Calculated properties

With PET-MAD-S 1.6 (machine-learned potential), we obtain for a neutral Al-on-Ga antisite in RuGa₂Al₆ [P31m] (pure-element reservoirs, 27-atom supercell) a formation energy of 0.09 eV. Calculations on NaPb₄B₃N₆ [Im3̄m] with DFT (r2SCAN) yield a compression modulus of 82 GPa. Calculations on RbKZnGe [Amm2] with SevenNet-0+D3(BJ) (machine-learned potential) yield a compression modulus of 14 GPa. Calculations on CaMg₃Nb₂N₆ [P1] with TPSS yield a harmonic mean of the directional hole effective masses of 0.648 m0 and an enthalpy of mixing ΔH_mix from the C2/c end members Ca₂NbN₃ and Mg₂NbN₃ of 32.43 meV/atom. With hybrid DFT (HSE06), we obtain for the FeIr₂Rh(100) surface [I4/mmm] (7.6 Å thick) a calculated energy gap of 0.00 eV. With rev-vdW-DF2, we obtain for the CuIn₂AsS₂(100) surface [I4̄m2] (8.1 Å thick) (remark: doubtful: it includes the strain energy of another functional's geometry) an E_surf of 0.54 J m⁻². With PBEsol+SOC, we obtain for a neutral Co-on-Fe antisite in Mg₂FeCo₃ [R3̄m] (supercell size: 24 atoms) an electronic density of states near the Fermi level (within about 0.4 eV) of 1.087 states/eV per atom, a net magnetic moment of the simulation cell (spin only) of 24.89 Bohr magnetons, a highest spin moment of any atom of 2.425 Bohr magnetons and a highest atom-resolved orbital moment m_L in absolute value of 0.091 Bohr magnetons. Calculations on a neutral F interstitial in SnGe2Si9 [Cm] (36-atom cell) with DFT (r2SCAN) yield a calculated largest eigenvalue gap in the neighborhood of the Fermi level of 0.423 eV and a calculated HOMO-LUMO energy gap ΔE_HL of 0.000 eV. With DFT (PBEsol), we obtain for the AuBi(101̄0) surface [P6₃/mmc] (11.9 Å thick) a work function of 4.02 eV. With hybrid DFT (HSE06), we obtain for the (001) surface of OsSbTe [P21/c] (9.2 Å film) (remark: doubtful: it includes the strain energy of another functional's geometry) an E_surf of 1.22 J m⁻². Calculations on Al on the Ta site in rock-salt TaC (Al doping level: 6.25%) with DFT (r2SCAN) yield an a-axis lattice constant of 4.451 angstrom, a mean distance between the dopant and its 6 nearest neighbours of 2.177 angstrom and a per-atom volume change ΔV/V_0 of -0.781 %. Calculations on the CdHg₂Zn₂S₅(112̄0) surface [R3m] (8.0 Å thick) with DFT (PBEsol) yield an E_surf of 0.29 J m⁻². Calculations on a neutral native P interstitial in In₆PAs₃Sb₂ [P4̄m2] (supercell size: 24 atoms) with DFT (PBEsol) yield a calculated HOMO-LUMO energy gap ΔE_HL of 0.000 eV. Calculations on the Ni₂AuInSb(112̄0) surface [P3m1] (4.2 Å thick) with hybrid DFT (HSE06) yield a work function of 4.64 eV. With r²SCAN+D3(BJ), we obtain for a two-dimensional structure of Sc₂CF₂ [R3̄m] (2-layer stack) a cleavage energy of 0.34 J m⁻². Calculations on the V₉Cu(010) surface [Cmmm] (7.9 Å thick) with MACE-MPA-0 (machine-learned potential) yield an E_surf of 2.28 J m⁻². Calculations on Ba₄N₂HBr [R3̄m] with hybrid DFT (HSE06) yield an a-axis lattice constant of 4.070 angstrom and a length of lattice vector c of 44.45 angstrom. With DFT (PBEsol), we obtain for the (101) surface of ZrCo2Ni4 [I4/mmm] (3.7 Å film) an E_surf of 2.63 J m⁻². Calculations on AgCd₂GaTe₄ [Pm] with vdW-DF2 yield an E_form of -0.33 eV per atom. With HSE06+D3, we obtain for a two-dimensional structure of LiH₂N [C2/c] (1L) a height difference Δz between the highest and lowest atoms of 3.400 angstrom, an a-axis lattice constant of 3.364 angstrom and a lattice parameter b of 4.695 angstrom. With r²SCAN+SOC, we obtain for the Rh₅Al(110) surface [P4/mmm] (7.7 Å thick) an electronic density of states near the Fermi level (within about 0.2 eV) of 1.471 states/eV per atom. Calculations on the (110) surface of CaMgLaAg [P4mm] (10.6 Å film) with hybrid DFT (HSE06) yield an electronic density of states near the Fermi level (within about 0.2 eV) of 0.710 states/eV per atom. Calculations on a (001) film of TlCO2H (about 9 Å thick, with S for the outermost O) with optB88-vdW yield an electron affinity χ of 3.62 eV. With rev-vdW-DF2, we obtain for a sheet of Hf3TaSe4Te4 [Cm] (1 layer) an electronic density of states near the Fermi level (within about 0.2 eV) of 0.419 states/eV per atom. With r²SCAN+D3(BJ)-ATM, we obtain for a neutral As-on-N antisite (next to 1 Al and 3 Ga) in Ga₃AlN₂As₂ [Pm] (pure-element reservoirs, 32-atom supercell) (remark: doubtful: it includes the strain energy of another functional's geometry) a formation energy of -0.51 eV. Calculations on Ru₃Ga [P6₃/mmc] with DFT (r2SCAN) yield an E_form of 0.06 eV per atom. With rSCAN, we obtain for C₂N₂H₅Cl [Cmc2₁] (remark: doubtful) a conduction-band effective mass of 3.48 m0. With DFT (PBEsol), we obtain for SrPbZr₃O₈ [Cm] a V/N of 15.3 A^3/atom. Calculations on Ti₈Ge₄AlSnPb₂ [C2/m] with hybrid DFT (HSE06) yield a V/N of 19.0 A^3/atom. Calculations on MgHf₂In₃ [P4/mmm] with MACE-MPA-0 (machine-learned potential) yield an E_form of -0.12 eV per atom. With DFT (PBEsol), we obtain for Fe2TlS2 [I4/mmm] a V/N of 16.8 A^3/atom. Calculations on the (0001) surface of Mn2Fe2Co [R-3m] (9.9 Å film) with vdW-DF3-opt1 yield a work function of 5.45 eV.